Computed values

Mn2LiBO4 [Pc, monoclinic], double counting: following, kelvin: 600 | PBEsol+DMFT at 600 K | magnetic-ion share of the DMFT DOS at the gap edge where that share is smaller (0 if gapless or if a wide band sets the gap): 0.0 %
VTi3O8 [Cmmm, orthorhombic], u: 8.3, double counting: following, kelvin: 600 | PBEsol+DMFT at 600 K with U = 8.3 eV | magnetic-ion share of the DMFT DOS at the gap edge where that share is smaller (0 if gapless or if a wide band sets the gap): 66 %
Co2SrH6 [P-31m, trigonal], double counting: fixed, kelvin: 600 | PBEsol+DMFT at 600 K with a fixed double counting | magnetic-ion share of the DMFT DOS at the gap edge where that share is smaller (0 if gapless or if a wide band sets the gap): 0.0 %
AlFeMn2 [P4mm, tetragonal], double counting: fixed, kelvin: 600 | PBEsol+DMFT at 600 K with a fixed double counting | magnetic-ion share of the DMFT DOS at the gap edge where that share is smaller (0 if gapless or if a wide band sets the gap): 0.0 %